First-principles data

- vacuum-separated HfO₂ (112) slab containing 8 cation planes and constructed from the tetragonal structure (space group P42/nmc), Miller indices referred to a 3.6 × 3.6 × 5.2 Å cell, 3 HF adsorbed per 36 Å² surface cell on each side: PBEsol on r²SCAN+rVV10 geometries (remark: not checked against measurements; it may have no barrier to the lower form; sensitive to the arrangement of H; only metastable) magnitude of the difference between its faces' vacuum levels 0.00 eV
- a free-standing (110) film of 8 cation layers cut from monoclinic (P21/c) ZrO2, with 3 HF taken up on each face per 39 Å² cell: r²SCAN on r²SCAN+rVV10 geometries (remark: not checked against measurements; sensitive to the arrangement of H) magnitude of the difference between its faces' vacuum levels 0.00 eV
- m-Hf₀.₅Zr₀.₅O₂ (010) slab in vacuum (P21/c, 6 cation layers), alternating Hf/Zr layers, NH substituted for O at 2 site(s) per 27 Å² cell on each side: LDA on r²SCAN+rVV10 geometries (remark: not checked against measurements; sensitive to the arrangement of H) magnitude of the difference between its faces' vacuum levels 0.01 eV
- a free-standing (01-12) film of 8 cation layers cut from α (corundum, R-3c) Ga2O3, indexed on a 5.0 × 5.0 × 13.4 Å cell, with 1 HF taken up on each face per 27 Å² cell: r²SCAN+rVV10 (remark: not checked against measurements; sensitive to the arrangement of H) magnitude of the difference between its faces' vacuum levels 0.00 eV, change in ionisation energy from the bare film (from the bulk band edge, mean of both faces) 1.32 eV
- a free-standing (101) film of 6 cation layers cut from rutile (P42/mnm) TiO2, 2×1 cell, with 3 H2O taken up on each face per 50 Å² cell: r²SCAN+rVV10 (remark: not checked against measurements; sensitive to the arrangement of H) magnitude of the difference between its faces' vacuum levels 0.08 eV, change in ionisation energy from the bare film (from the bulk band edge, mean of both faces) -0.68 eV